First-principles data

1. MgTe [P42/mnm]: r2SCAN+rVV10 CBM effective mass 0.21 m₀
2. RuFeSr$_2$O$_6$ [C2/m, no. 12]: r2SCAN+U cell volume per atom 12.1 A^3/atom
3. Pt$_4$Hf$_3$ [R$\bar{3}$, no. 148]: DFT (r2SCAN) intraband plasma frequency 2.75 eV, rms band velocity at the Fermi level 3.25 ×10⁵ m/s, ρ·λ 22.8 ×10⁻¹⁶ Ω m², lowest plasma frequency ω$_p$ 2.48 eV, highest plasma frequency ω$_p$ in any direction 3.23 eV, best-axis ρλ 17.2 ×10⁻¹⁶ Ω m²
4. Hf2Ni9Ge [P4/mmm]: DFT (r2SCAN) number of 4p electrons per germanium atom in filled states 3.1, normalized first moment of the occupied Ge 4p projected density of states about E$_F$ -5.05 eV
5. Fr2MgSe2 [Ibam]: r2SCAN+rVV10 mean Bader basin volume V$_{Bader}$ of Fr 45.0 Å³, mean Bader basin volume V$_{Bader}$ of Mg 6.6 Å³, mean Bader basin volume V$_{Bader}$ of Se 46.5 Å³
6. RuAuSb6 [C2/m], 121Sb Mössbauer spectrum: r2SCAN+rVV10 average Mössbauer isomer shift (IS) referenced to InSb -1.06 mm/s
7. Ni$_2$LaSi$_3$ [I4/mmm, no. 139]: DFT (r2SCAN) bulk resistivity times mean free path along the axis where the product is largest 40.7 ×10⁻¹⁶ Ω m²
8. VLiO$_2$F$_2$ [P2$_1$/m, no. 11]: DFT (r2SCAN) electron m* (∥ b) 0.71 m₀, electron effective mass at 2° from the a axis 12 m₀
9. ZnWTi$_2$ [P4/mmm, no. 123]: DFT (r2SCAN) N(E$_F$) with SOC 0.99 per eV per atom, cohesive energy including spin-orbit coupling 4.67 eV per atom
10. Ni4Pt [I4/m]: DFT (r2SCAN) intensity reflection coefficient at 450 nm 70 %, intensity reflection coefficient at 550 nm 69 %, intensity reflection coefficient at 633 nm 71 %, intensity reflection coefficient at 650 nm 71 %
11. TaLi$_2$NaSe$_4$ [P$\bar{4}$2m, no. 111]: r2SCAN+rVV10 incompressibility 10 GPa
12. Mg$_8$CaSr$_3$ [R3m, no. 160]: DFT (r2SCAN) ⟨ε$_2$^inter⟩ (800–2500 nm) 36
13. BiCoSnO5 [C2/c]: r2SCAN+U CBM effective mass 8.60 m₀
14. AlAuY [P$\bar{6}$m2, no. 187]: DFT (r2SCAN) CIE L* 77, a* (CIELAB colour) -3, CIELAB b* 18, C* (CIELAB color) 19
15. Ga$_2$IrZr [Cmcm, no. 63]: DFT (r2SCAN) elastic stiffness constant C$_{44}$ 69.7 GPa, elastic stiffness constant C$_{55}$ 107 GPa, elastic stiffness constant C$_{66}$ 47.4 GPa
16. Zr$_4$ScP$_5$ [I4/mmm, no. 139]: DFT (r2SCAN) imaginary dielectric function ε$_2$ (interband only) at 3 eV 11, imaginary dielectric function ε$_2$ (interband only) at 5 eV 9.6
17. Mn$_9$Al$_2$Si$_8$O$_{32}$H$_8$ [P$\bar{1}$, no. 2]: r2SCAN+U shifted to the HSE06 gap photon energy at which the direct absorption coefficient reaches 1 μm⁻¹ 5.53 eV, calculated excess of the optical onset over the energy gap 1.20 eV, photon energy at which the direct absorption coefficient reaches 10 μm⁻¹ 7.07 eV, α$_{dir}$(589 nm) 0.00 per μm, ideal solar cell efficiency for a 0.5 μm thick absorber with direct absorption only 0.0 %
18. Ga$_3$ZnCa$_2$ [Fmmm, no. 69]: DFT (r2SCAN) imaginary dielectric function ε$_2$ (interband only) at 0.5 eV 59, imaginary dielectric function ε$_2$ (interband only) at 0.75 eV 29, imaginary dielectric function ε$_2$ (interband only) at 1 eV 12, imaginary dielectric function ε$_2$ (interband only) at 1.25 eV 9.5, imaginary dielectric function ε$_2$ (interband only) at 1.5 eV 18, imaginary dielectric function ε$_2$ (interband only) at 2 eV 28
19. RhBaBN [P4/nmm, no. 129]: DFT (r2SCAN) intraband plasma frequency 3.90 eV, rms band velocity at the Fermi level 3.95 ×10⁵ m/s, ρ·λ 16.2 ×10⁻¹⁶ Ω m², lowest plasma frequency ω$_p$ 0.73 eV, highest plasma frequency ω$_p$ in any direction 4.75 eV, best-axis ρλ 10.9 ×10⁻¹⁶ Ω m²
20. BiMnO$_5$P [P$\bar{1}$, no. 2]: r2SCAN+U m$_e$* (12° from [1$\bar{1}$0]) 0.88 m₀, m$_e$* (16° from [10$\bar{1}$]) 1.9 m₀, m$_e$* (19° from [111]) 2.6 m₀
21. In$_9$Mg$_2$Ca$_3$ [Immm, no. 71]: DFT (r2SCAN) Fermi-level DOS projected onto Ca 3d orbitals (per eV per Ca atom) 0.40, Fermi-level DOS projected onto In 5s orbitals (per eV per In atom) 0.099, Fermi-level DOS projected onto In 5p orbitals (per eV per In atom) 0.32
22. NbRh$_2$Si [P4/mmm, no. 123]: DFT (r2SCAN) mean Bader basin volume V$_{Bader}$ of Rh 16.5 Å³, mean Bader basin volume V$_{Bader}$ of Nb 14.3 Å³, mean Bader basin volume V$_{Bader}$ of Si 8.8 Å³
23. AlCoZr$_4$ [I422, no. 97]: DFT (r2SCAN) magnetization 0.034 T, P(E$_F$) -6 %
24. LaSbTe [I4/mmm, no. 139]: r2SCAN+rVV10 mean net atomic charge of La from Bader analysis 1.64 e, mean net atomic charge of Sb from Bader analysis -0.52 e, mean net atomic charge of Te from Bader analysis -1.12 e
25. SnCu$_4$Ge [Cmcm, no. 63]: DFT (r2SCAN) N(E$_F$) with SOC 0.33 per eV per atom
26. Zr$_2$NiNaF$_{11}$ [C2/m, no. 12]: r2SCAN+U shifted to the HSE06 gap refractive index along the c axis at 589 nm 1.49, b-axis refractive index at 589 nm 1.51, index of refraction for 589 nm light polarized perpendicular to the bc-plane 1.52
27. PtLaP [P$\bar{6}$m2, no. 187]: DFT (r2SCAN) cell volume per atom 21.2 A^3/atom
28. TeClF$_3$ [P4$_1$, no. 76]: r2SCAN+rVV10 mean net atomic charge of Te from Bader analysis 2.57 e, mean net atomic charge of Cl from Bader analysis -0.44 e, mean net atomic charge of F from Bader analysis -0.71 e
29. Ni$_8$Ge$_2$Si [Immm, no. 71]: DFT (r2SCAN) incompressibility 200 GPa
30. Pb$_2$Mg$_4$Cs [R$\bar{3}$m, no. 166]: DFT (r2SCAN) wavelength at the reflectance minimum 410 nm, minimum reflectance of the dip 59 %
31. BiAgSF$_2$ [Cmcm, no. 63]: DFT (r2SCAN) VB1–VB2 splitting 0.44 eV
32. Sr(BF4)F [C2/c]: DFT (r2SCAN) m$_e$* (2° from [101]) 0.72 m₀, electron effective mass perpendicular to that direction 0.65 m₀